Relaxed structures from a DFT study of a Ga vacancy near the interface of HfO2 on GaN(0001)

They can include metastable forms and reference structures, such as a clean host or a free molecule. Learned potentials proposed many of the starting structures, and made any amorphous part.

A periodic cell (Ga74H4Hf36N75O73, charge +2, net moment 1 μB), relaxed in HSE06:
262
Lattice="11.4785 0 0 -0.4415 11.47 0 0.3635 -0.1144 23.3649" pbc="T T T"
N 10.261 7.873 0.038
N 6.698 0.41 0.092
N 8.928 2.594 0.087
N 5.756 3.401 0.082
N 2.562 3.968 0.082
N 10.942 4.699 0.113
N 1.013 10.283 0.059
N 0.547 1.573 0.207
N 1.849 6.987 0.162
N 6.984 8.64 0.236
N 7.977 5.661 0.293
N 4.802 6.447 0.292
N 9.323 10.914 0.334
N 3.664 0.984 0.362
N 4.123 9.302 0.37
Ga 4.345 4.582 0.733
Ga 8.83 9.06 0.678
Ga 8.473 0.839 0.776
Ga 10.712 2.904 0.827
Ga 7.531 3.796 0.769
Ga 1.23 5.231 0.832
Ga 9.842 6.115 0.766
Ga 2.794 10.618 0.756
Ga 5.383 1.645 0.862
Ga 2.234 2.205 0.887
Ga 5.835 10.085 0.875
Ga 6.595 6.868 0.984
Ga -0.339 11.354 0.968
Ga 3.42 7.592 1.07
N 8.483 0.741 2.75
N 7.567 3.804 2.747
N 4.436 4.577 2.735
N 1.315 5.189 2.7
N 9.753 6.08 2.743
N 8.892 9.124 2.715
N 5.404 1.548 2.797
N 2.282 2.225 2.823
N 10.648 2.966 2.786
N 5.83 9.985 2.825
N 2.763 10.686 2.761
N 6.603 6.869 2.892
N -0.345 11.341 2.875
N 3.352 7.64 3.122
Ga 6.733 0.293 3.441
Ga 3.65 1.032 3.413
Ga 0.513 1.77 3.441
Ga 8.896 2.526 3.409
Ga 5.791 3.346 3.397
Ga 2.658 4.08 3.359
Ga 11.12 4.793 3.371
Ga 7.971 5.556 3.423
Ga 7.099 8.671 3.432
Ga 9.32 10.908 3.423
Ga 4.829 6.302 3.505
Ga 9.915 7.768 3.502
Ga 4.083 9.486 3.471
Ga 1.115 10.37 3.561
N 2.081 7.696 3.771
N 2.006 7.284 5.131
N 5.838 3.33 5.348
N 2.753 4.084 5.332
N 11.131 4.853 5.342
N 10.271 7.901 5.347
N 6.745 0.272 5.376
N 3.639 1.017 5.359
N 0.527 1.779 5.381
N 8.932 2.552 5.37
N 8.057 5.612 5.369
N 4.971 6.364 5.421
N 7.182 8.668 5.378
N 4.117 9.471 5.402
N 1.001 10.212 5.421
N 9.36 10.945 5.367
Ga 1.435 5.359 5.875
Ga 11.546 0.016 6.025
Ga 8.499 0.773 6.023
Ga 5.411 1.54 5.981
Ga 2.304 2.298 5.972
Ga 10.696 3.071 6.015
Ga 7.605 3.82 6
Ga 4.509 4.579 6.004
Ga 9.82 6.09 6.025
Ga 6.738 6.884 6.027
Ga 3.722 7.689 6.033
Ga 0.562 8.417 5.971
Ga 5.88 9.966 6.032
Ga 8.924 9.191 6.052
Ga 2.795 10.726 6.053
N 5.416 1.517 7.911
N 2.307 2.299 7.911
N 7.616 3.824 7.943
N 4.522 4.593 7.934
N 1.423 5.395 7.867
N 0.534 8.4 7.912
N 11.566 0.009 7.954
N 8.502 0.749 7.966
N 10.707 3.076 7.983
N 9.808 6.127 7.961
N 6.716 6.9 7.973
N 3.621 7.66 7.957
N 8.933 9.178 7.982
N 5.849 9.937 7.965
N 2.756 10.71 7.968
Ga 5.838 3.296 8.538
Ga 2.749 4.088 8.51
Ga 6.725 0.247 8.596
Ga 3.65 1.044 8.55
Ga 0.564 1.782 8.592
Ga 8.928 2.534 8.579
Ga 11.144 4.878 8.599
Ga 8.034 5.615 8.59
Ga 4.945 6.374 8.598
Ga 1.859 7.147 8.588
Ga 10.239 7.902 8.63
Ga 4.088 9.442 8.613
Ga 0.973 10.205 8.554
Ga 9.382 10.956 8.649
Ga 7.165 8.681 8.652
N 2.774 4.067 10.446
N 6.722 0.225 10.531
N 3.666 1.039 10.465
N 8.915 2.506 10.543
N 5.835 3.275 10.456
N 8.002 5.609 10.527
N 0.958 10.213 10.478
N 0.586 1.787 10.557
N 11.131 4.881 10.607
N 4.903 6.379 10.552
N 1.822 7.14 10.553
N 10.22 7.903 10.577
N 7.144 8.695 10.595
N 4.054 9.438 10.553
N 9.401 10.954 10.598
Ga 7.569 3.807 11.042
Ga 2.386 2.3 11.114
Ga 10.695 3.056 11.054
Ga 4.538 4.55 11.096
Ga 1.485 5.306 11.111
Ga 0.495 8.468 11.106
Ga 2.727 10.743 11.073
Ga 11.603 -0.002 11.236
Ga 8.466 0.69 11.159
Ga 5.421 1.515 11.17
Ga 6.691 6.911 11.153
Ga 3.584 7.674 11.182
Ga 9.728 6.144 11.276
Ga 8.911 9.176 11.338
Ga 5.797 9.96 11.265
O 2.494 11.051 12.848
O 10.601 2.816 12.901
O 7.508 3.691 12.905
O 4.786 4.235 12.922
O 2.043 5.286 12.921
H 8.898 9.262 12.893
O 5.393 1.275 12.969
O 2.499 2.421 13.006
O 9.27 6.277 13.042
O 6.397 6.893 12.987
O 0.64 8.638 12.972
O 0.335 0.09 13.106
O 8.313 0.618 13.076
O 3.382 7.87 13.06
O 5.652 9.937 13.118
Hf 8.814 2.478 13.871
Hf 1.519 7.052 13.887
Hf 0.686 1.935 13.96
Hf 6.414 5.095 14.066
Hf 3.921 0.829 14.151
Hf 5.107 8.024 14.188
Hf 3.318 4.343 14.305
Hf 1.218 10.213 14.317
O 4.689 6.033 14.607
Hf 6.842 11.085 14.574
O 11.416 6.003 14.67
O 8.978 4.114 15.017
Hf 9.404 6.212 14.982
O 6.757 9.019 14.992
O 1.886 0.828 15.136
O 3.077 10.46 15.138
O 1.467 3.411 15.18
O 10.442 1.828 15.325
O 3.971 2.532 15.431
O 2.402 5.904 15.402
O 5.561 0.381 15.546
O 7.738 1.746 15.498
O 1.43 8.306 15.457
O 7.405 6.294 15.551
O 5.987 4.096 15.77
O 11.317 10.19 15.785
O 8.479 10.732 15.871
O 4.224 8.366 16.106
O 9.644 7.954 16.222
Hf 0.66 4.945 16.296
Hf 10.658 0.175 16.645
Hf 5.996 2.217 16.68
Hf 7.784 8.865 16.665
O 9.928 5.297 16.84
Hf 4.144 10.366 16.846
Hf 9.319 3.136 16.855
Hf 2.501 2.194 16.978
Hf 2.917 7.11 17.012
Hf -0.021 8.579 17.134
O 6.157 10.14 17.169
O 4.564 5.85 17.334
O 2.373 4.316 17.353
Hf 6.607 5.452 17.371
O 0.778 6.604 17.399
O 0.804 1.232 17.514
O 7.508 3.465 17.567
O 11.3 3.646 17.618
O 3.506 0.507 17.689
O 6.782 7.49 17.866
O 2.009 8.884 17.883
O 9.767 1.45 18
O 4.395 2.818 18.077
O 10.524 10.171 18.151
O 6.063 0.914 18.357
O 8.084 9.528 18.684
Hf 3.768 4.683 18.789
Hf 10.291 5.571 18.837
O 8.348 5.848 18.837
O 4.333 9.829 18.868
O 10.672 7.584 19.082
Hf 11.495 2.26 19.152
O 5.828 4.836 19.219
O 2.978 6.715 19.16
Hf 6.288 10.56 19.175
O 2.132 2.732 19.342
Hf 4.267 1.157 19.583
O 10.032 3.693 19.652
Hf 7.632 7.571 19.728
Hf 2.791 8.914 19.738
Hf 9.564 10.454 19.912
O 11.327 0.54 20.236
O 2.202 10.687 20.322
O 8.29 0.134 20.42
O 6.302 8.935 20.514
O 5.632 0.056 20.745
O 5.492 2.484 20.684
O 1.322 5.113 20.808
O 3.889 4.677 20.948
O 8.944 8.638 20.867
Hf 6.14 4.349 21.106
O 9.994 5.846 21.062
Hf 10.719 7.757 21.143
O 6.709 6.444 21.249
O 1.301 7.947 21.166
O 3.924 7.964 21.198
O 2.895 1.438 21.336
O 11.651 2.784 21.277
O 7.9 3.356 21.264
O 11.019 9.855 21.266
Hf 2.103 3.318 21.441
Hf 2.673 6.366 21.429
Hf 7.037 1.302 21.483
Hf 1.343 -0.016 21.553
Hf 9.977 3.871 21.677
Hf 5.669 8.033 22.165
H 3.958 0.963 22.709
H 8.222 5.768 22.667
H 9.806 10.788 22.689
Ga 1.01 8.323 23.287

A periodic cell (Ga74H4Hf36N75O73, charge +2, net moment 1 μB), relaxed in HSE06:
262
Lattice="11.4785 0 0 -0.4415 11.47 0 0.3635 -0.1144 23.3649" pbc="T T T"
N 10.353 7.954 0.02
N 6.779 0.52 0.062
N 9.03 2.779 0.118
N 5.823 3.514 0.121
N 2.051 7.205 0.14
N 0.67 1.802 0.154
N 4.954 6.489 0.162
N 7.083 8.71 0.189
N 4.246 9.46 0.172
N 3.717 1.098 0.319
N 2.682 4.064 0.274
N 8.142 5.725 0.272
N 9.405 11.055 0.28
Ga 1.392 5.466 0.489
Ga 8.908 9.18 0.69
Ga 2.885 10.699 0.716
Ga 8.542 0.975 0.771
Ga 7.588 3.907 0.828
Ga 4.449 4.697 0.792
Ga 5.915 10.158 0.846
Ga 0.181 0.056 0.918
Ga 5.452 1.744 0.855
Ga 10.791 3.04 0.914
Ga 9.913 6.288 0.934
Ga 2.34 2.312 0.974
Ga 6.711 6.943 0.974
Ga 3.657 7.742 1.021
N 11.259 4.928 1.179
N 8.498 0.826 2.727
N 8.894 9.236 2.696
N 2.775 10.728 2.708
N 5.413 1.614 2.79
N 7.615 3.879 2.784
N 4.502 4.659 2.776
N 3.744 7.752 2.843
N 5.869 10.078 2.783
N -0.31 11.447 2.821
N 2.302 2.296 2.886
N 10.669 2.95 2.868
N 9.66 6.251 2.865
N 6.692 6.924 2.865
N 1.088 7.337 2.935
N 0.473 8.338 2.989
Ga 10.911 4.843 3.254
Ga 6.753 0.337 3.431
Ga 3.684 0.987 3.432
Ga 5.87 3.385 3.434
Ga 7.122 8.745 3.409
Ga 4.105 9.461 3.43
Ga 9.345 10.99 3.398
Ga 0.528 1.769 3.519
Ga 8.898 2.558 3.465
Ga 7.962 5.655 3.504
Ga 4.887 6.463 3.485
Ga 10.019 7.961 3.549
Ga 1.08 10.274 3.464
Ga 3.003 3.895 3.572
N 11.129 4.861 5.252
N 6.733 0.287 5.369
N 3.631 1.02 5.366
N 0.527 1.781 5.431
N 8.913 2.568 5.404
N 5.824 3.347 5.372
N 2.738 4.087 5.405
N 8.022 5.628 5.431
N 4.947 6.401 5.417
N 10.206 7.946 5.438
N 7.154 8.7 5.367
N 4.077 9.465 5.38
N 0.975 10.2 5.377
N 9.352 10.973 5.352
N 1.83 7.151 5.516
Ga 11.55 -0.012 6.025
Ga 8.488 0.775 6.031
Ga 5.402 1.544 5.99
Ga 2.295 2.275 6.027
Ga 10.692 3.096 6.008
Ga 7.593 3.841 6.035
Ga 4.524 4.64 6.042
Ga 1.39 5.416 5.979
Ga 9.812 6.127 6.013
Ga 6.697 6.928 6.044
Ga 3.563 7.663 5.98
Ga 0.542 8.388 6.035
Ga 5.826 9.963 6.014
Ga 2.753 10.697 6.024
Ga 8.887 9.214 6.071
N 5.401 1.51 7.919
N 2.298 2.277 7.949
N 11.546 0.001 7.964
N 8.486 0.741 7.974
N 10.686 3.069 7.987
N 7.597 3.814 7.971
N 4.506 4.59 7.961
N 1.384 5.32 7.977
N 9.798 6.111 7.971
N 6.697 6.9 7.994
N 3.612 7.649 7.983
N 0.48 8.414 8.004
N 8.892 9.183 8.009
N 5.822 9.933 7.96
N 2.727 10.692 7.958
Ga 3.639 1.008 8.543
Ga 5.819 3.289 8.545
Ga 2.737 4.066 8.548
Ga 6.71 0.23 8.586
Ga 0.54 1.769 8.595
Ga 8.912 2.522 8.579
Ga 11.112 4.859 8.642
Ga 8.02 5.614 8.586
Ga 4.92 6.384 8.608
Ga 1.834 7.13 8.551
Ga 10.203 7.898 8.646
Ga 4.062 9.417 8.596
Ga 0.949 10.193 8.571
Ga 7.132 8.681 8.661
Ga 9.364 10.945 8.655
N 6.713 0.196 10.527
N 3.658 1.002 10.461
N 5.821 3.253 10.463
N 2.775 4.03 10.483
N 7.984 5.584 10.531
N 0.94 10.19 10.499
N 0.57 1.762 10.579
N 8.903 2.481 10.555
N 4.889 6.352 10.575
N 1.802 7.108 10.57
N 10.184 7.879 10.608
N 7.119 8.669 10.613
N 4.039 9.414 10.556
N 9.383 10.932 10.612
N 11.106 4.855 10.653
Ga 7.556 3.784 11.037
Ga 5.413 1.488 11.138
Ga 2.384 2.262 11.105
Ga 10.678 3.032 11.063
Ga 4.534 4.527 11.113
Ga 1.475 5.277 11.103
Ga 0.476 8.432 11.093
Ga 2.711 10.708 11.052
Ga 11.585 -0.037 11.233
Ga 8.449 0.665 11.156
Ga 6.674 6.88 11.154
Ga 3.561 7.648 11.166
Ga 9.703 6.118 11.283
Ga 5.775 9.935 11.26
Ga 8.884 9.155 11.351
O 2.472 10.999 12.835
O 5.406 1.235 12.938
O 10.587 2.779 12.92
O 7.492 3.638 12.907
O 4.802 4.191 12.946
O 2.062 5.227 12.93
H 8.848 9.262 12.91
O 2.522 2.331 13.006
O 9.217 6.221 13.05
O 6.388 6.818 13.003
O 0.628 8.583 12.982
O 0.32 0.018 13.118
O 8.306 0.581 13.092
O 3.374 7.817 13.069
O 5.649 9.898 13.126
Hf 0.683 1.868 13.91
Hf 8.807 2.442 13.865
Hf 1.512 6.988 13.867
Hf 3.949 0.755 14.088
Hf 6.425 5.039 14.095
Hf 5.099 7.952 14.171
Hf 3.326 4.288 14.305
Hf 1.217 10.142 14.298
O 11.399 5.935 14.642
O 4.687 5.977 14.64
Hf 6.876 10.981 14.557
O 8.884 4.065 15.029
Hf 9.382 6.161 14.974
O 6.782 8.929 14.96
O 1.457 3.343 15.109
O 3.09 10.384 15.097
O 1.872 0.773 15.152
O 10.454 1.785 15.336
O 4.031 2.432 15.401
O 2.381 5.838 15.406
O 5.598 0.297 15.498
O 7.747 1.704 15.544
O 1.424 8.228 15.464
O 7.388 6.261 15.61
O 5.937 4.051 15.819
O -0.13 10.145 15.799
O 8.531 10.651 15.867
O 4.223 8.281 16.105
Hf 0.644 4.848 16.249
O 9.663 7.896 16.218
Hf 10.655 0.13 16.637
Hf 6.031 2.132 16.64
Hf 7.78 8.738 16.645
Hf 2.514 2.031 16.837
O 9.918 5.239 16.781
Hf 4.19 10.289 16.776
Hf 9.272 3.067 16.877
Hf 2.9 7.031 16.993
Hf -0.011 8.524 17.122
O 6.217 10.087 17.115
O 2.367 4.105 17.247
Hf 6.521 5.389 17.425
O 4.459 5.778 17.413
O 0.754 6.489 17.403
O 3.509 0.338 17.615
O 7.46 3.398 17.587
O 11.244 3.62 17.614
O 0.869 1.265 17.674
O 6.749 7.438 17.904
O 2.008 8.769 17.901
O 9.767 1.383 17.986
O 4.129 2.603 18.244
O 10.614 10.154 18.158
O 6.073 0.866 18.328
O 8.17 9.464 18.628
Hf 10.275 5.534 18.738
Hf 3.596 4.506 18.828
O 8.329 5.775 18.767
O 4.38 9.78 18.81
O 10.629 7.524 19.059
Hf 6.366 10.476 19.114
Hf 11.483 2.345 19.214
O 5.701 4.653 19.227
O 2.837 6.557 19.258
O 9.859 3.636 19.543
Hf 4.282 0.921 19.557
O 1.74 3.509 19.639
Hf 7.731 7.511 19.718
Hf 2.841 8.885 19.711
Hf 9.619 10.435 19.879
O 11.318 0.602 20.305
O 2.352 10.701 20.271
O 8.316 0.077 20.353
O 6.396 8.88 20.44
O 5.681 -0.096 20.706
O 5.395 2.345 20.795
O 9.025 8.632 20.872
O 2.731 1.521 21.038
O 3.79 4.614 21.01
O 10.044 5.794 21.023
Hf 5.987 4.273 21.142
Hf 10.79 7.729 21.143
O 1.364 7.955 21.09
O 4.02 7.98 21.135
O 11.14 9.821 21.137
O 7.778 3.226 21.195
O 6.778 6.364 21.152
Hf 7.018 1.201 21.423
O 11.425 2.938 21.373
Hf 2.777 6.404 21.372
Hf 1.408 -0.065 21.467
Hf 9.684 3.851 21.534
Hf 1.933 3.307 21.661
O 1.245 5.239 21.902
Hf 5.77 8.055 22.145
H 9.828 10.95 22.631
H 4.028 1.101 22.672
H 8.356 5.866 22.658
Ga 1.1 8.431 23.298
N 1.437 10.299 23.355

A periodic cell (Ga74H4Hf36N75O73, charge +1), relaxed in HSE06:
262
Lattice="11.4785 0 0 -0.4415 11.47 0 0.3635 -0.1144 23.3649" pbc="T T T"
N 6.717 0.416 0.088
N 8.946 2.598 0.089
N 5.776 3.376 0.09
N 2.573 3.967 0.093
N 10.955 4.717 0.135
N 4.879 6.384 0.128
N 1.817 7.021 0.123
N 10.233 7.866 0.073
N 0.997 10.266 0.096
N 0.564 1.588 0.2
N 6.987 8.633 0.209
N 4.155 9.341 0.234
N 7.997 5.638 0.278
N 9.33 10.921 0.332
N 3.668 0.979 0.373
Ga 0.545 8.436 0.607
Ga 4.37 4.568 0.709
Ga 1.246 5.254 0.714
Ga 8.81 9.073 0.71
Ga 8.483 0.841 0.782
Ga 10.727 2.907 0.817
Ga 7.545 3.786 0.777
Ga 9.825 6.108 0.81
Ga 3.516 7.596 0.847
Ga 5.835 10.075 0.841
Ga 2.794 10.601 0.761
Ga 5.393 1.626 0.871
Ga 2.244 2.202 0.889
Ga 6.618 6.86 0.943
Ga -0.338 11.384 0.987
N 0.352 8.559 2.595
N 4.454 4.573 2.723
N 1.299 5.076 2.662
N 8.879 9.135 2.722
N 8.477 0.761 2.752
N 5.387 1.542 2.807
N 2.276 2.254 2.832
N 10.673 2.998 2.791
N 7.581 3.813 2.756
N 9.776 6.1 2.775
N 3.783 7.689 2.753
N 5.841 9.99 2.8
N 2.736 10.677 2.764
N 6.676 6.855 2.851
N -0.371 11.419 2.887
Ga 6.726 0.283 3.432
Ga 3.622 0.987 3.41
Ga 8.899 2.529 3.412
Ga 5.81 3.33 3.397
Ga 2.743 4.035 3.422
Ga 11.038 4.795 3.43
Ga 8.021 5.581 3.43
Ga 10.191 7.875 3.397
Ga 7.129 8.668 3.414
Ga 4.078 9.478 3.427
Ga 1.007 10.177 3.444
Ga 9.313 10.911 3.411
Ga 0.509 1.755 3.463
Ga 4.922 6.3 3.452
N 6.713 0.245 5.373
N 3.612 0.988 5.361
N 0.506 1.766 5.402
N 8.905 2.528 5.375
N 5.812 3.313 5.353
N 2.72 4.06 5.367
N 11.094 4.818 5.378
N 8.025 5.592 5.381
N 4.927 6.349 5.384
N 10.22 7.884 5.354
N 7.137 8.649 5.37
N 4.06 9.418 5.371
N 0.964 10.165 5.383
N 9.332 10.926 5.367
N 1.836 7.114 5.638
Ga 11.537 -0.024 6.001
Ga 8.471 0.74 6.019
Ga 5.382 1.514 5.976
Ga 2.285 2.259 5.99
Ga 10.66 3.035 6.039
Ga 7.582 3.804 6.002
Ga 4.487 4.569 6.01
Ga 1.373 5.275 6.029
Ga 9.786 6.105 6.027
Ga 6.7 6.87 6.017
Ga 3.657 7.649 6.027
Ga 0.462 8.422 6.037
Ga 8.892 9.156 6.027
Ga 5.828 9.932 6.011
Ga 2.733 10.681 6.014
N 11.543 -0.014 7.949
N 5.391 1.496 7.912
N 2.287 2.27 7.93
N 4.495 4.572 7.944
N 8.475 0.725 7.968
N 10.676 3.048 8.006
N 7.591 3.8 7.95
N 1.385 5.325 7.988
N 9.783 6.104 7.981
N 6.685 6.875 7.972
N 3.597 7.631 7.979
N 0.487 8.39 7.987
N 8.898 9.156 7.98
N 5.811 9.914 7.954
N 2.724 10.678 7.952
Ga 3.628 1.004 8.546
Ga 5.815 3.273 8.542
Ga 6.699 0.22 8.59
Ga 0.538 1.752 8.599
Ga 8.897 2.505 8.588
Ga 2.738 4.043 8.56
Ga 8.008 5.594 8.592
Ga 4.92 6.352 8.611
Ga 1.826 7.122 8.611
Ga 7.132 8.663 8.642
Ga 4.055 9.418 8.61
Ga 0.947 10.192 8.576
Ga 9.36 10.93 8.642
Ga 11.095 4.845 8.652
Ga 10.195 7.883 8.657
N 6.704 0.202 10.53
N 3.648 1.011 10.465
N 5.819 3.255 10.464
N 2.767 4.037 10.489
N 7.983 5.588 10.536
N 0.94 10.2 10.503
N 0.569 1.765 10.567
N 8.896 2.484 10.554
N 4.885 6.354 10.568
N 1.803 7.118 10.586
N 10.192 7.882 10.607
N 7.12 8.676 10.59
N 4.034 9.418 10.557
N 9.384 10.936 10.601
N 11.108 4.856 10.652
Ga 2.372 2.267 11.132
Ga 10.677 3.027 11.074
Ga 7.553 3.785 11.055
Ga 4.53 4.527 11.126
Ga 1.471 5.281 11.138
Ga 0.474 8.451 11.123
Ga 2.712 10.721 11.087
Ga 8.447 0.669 11.165
Ga 5.402 1.491 11.166
Ga 6.674 6.894 11.153
Ga 3.569 7.656 11.195
Ga 11.583 -0.018 11.256
Ga 9.706 6.122 11.299
Ga 8.883 9.161 11.344
Ga 5.777 9.941 11.271
O 10.597 2.79 12.92
O 7.513 3.679 12.92
O 4.796 4.219 12.948
O 2.056 5.275 12.948
H 8.859 9.254 12.898
O 2.499 11.036 12.864
O 5.374 1.269 12.965
O 2.498 2.396 13.021
O 6.406 6.887 12.99
O 0.639 8.629 12.992
O 0.334 0.087 13.124
O 8.31 0.609 13.082
O 9.267 6.245 13.068
O 3.393 7.865 13.076
O 5.647 9.921 13.126
Hf 8.813 2.467 13.894
Hf 1.537 7.051 13.898
Hf 0.695 1.936 13.986
Hf 6.431 5.091 14.088
Hf 3.92 0.828 14.166
Hf 5.138 8.031 14.185
Hf 3.339 4.345 14.339
Hf 1.227 10.208 14.332
O 4.7 6.03 14.615
Hf 6.873 11.085 14.605
O 11.442 5.994 14.691
O 8.981 4.098 15.043
Hf 9.43 6.19 15.003
O 6.805 9.011 14.982
O 1.88 0.815 15.151
O 1.477 3.419 15.198
O 3.081 10.458 15.161
O 10.457 1.838 15.359
O 3.974 2.533 15.446
O 2.416 5.921 15.431
O 5.568 0.383 15.546
O 7.739 1.707 15.492
O 1.442 8.292 15.479
O 7.433 6.29 15.556
O 6.018 4.091 15.783
O 11.323 10.172 15.792
O 8.533 10.738 15.864
O 4.278 8.377 16.11
O 9.687 7.947 16.218
Hf 0.697 4.958 16.329
Hf 10.708 0.182 16.671
Hf 6.02 2.219 16.694
Hf 7.838 8.872 16.654
Hf 4.189 10.384 16.849
Hf 9.375 3.143 16.888
O 9.975 5.27 16.851
Hf 2.527 2.206 17.027
Hf 2.979 7.126 17.015
O 6.226 10.159 17.146
Hf -0.006 8.59 17.154
O 4.653 5.872 17.325
O 2.431 4.341 17.354
Hf 6.686 5.458 17.406
O 0.838 1.221 17.54
O 0.731 6.603 17.508
O 7.546 3.443 17.567
O 11.37 3.632 17.63
O 3.544 0.511 17.7
O 6.922 7.496 17.884
O 2.063 8.893 17.866
O 9.805 1.444 18.029
O 4.424 2.814 18.093
O 10.629 10.197 18.181
O 6.11 0.918 18.352
O 8.196 9.575 18.666
Hf 3.839 4.71 18.78
O 8.402 5.779 18.823
Hf 10.37 5.602 18.857
O 4.412 9.86 18.852
O 3.064 6.708 19.101
O 10.405 7.632 19.118
Hf 11.523 2.26 19.185
O 5.873 4.824 19.233
Hf 6.376 10.566 19.162
O 2.138 2.725 19.328
Hf 4.327 1.13 19.607
O 10.063 3.708 19.648
Hf 7.91 7.584 19.696
Hf 2.844 8.951 19.718
Hf 9.64 10.477 19.943
O 11.391 0.564 20.302
O 2.321 10.735 20.34
O 8.354 0.163 20.427
O 6.433 8.905 20.421
O 5.71 0.051 20.741
O 5.539 2.494 20.698
O 1.332 5.114 20.757
O 1.336 7.904 20.834
O 3.894 4.7 20.933
O 9.026 8.744 20.989
Hf 6.163 4.391 21.134
O 10.051 5.887 21.07
O 3.986 7.958 21.145
O 6.872 6.455 21.175
O 11.149 9.867 21.246
O 2.95 1.473 21.344
O 11.68 2.837 21.291
O 7.928 3.398 21.278
Hf 10.82 7.826 21.264
Hf 2.147 3.335 21.404
Hf 2.633 6.435 21.351
Hf 7.087 1.326 21.492
Hf 1.425 -0.041 21.604
Hf 9.994 3.913 21.668
Hf 5.782 8.018 22.045
H 3.976 0.97 22.72
H 8.261 5.753 22.651
H 9.805 10.802 22.688
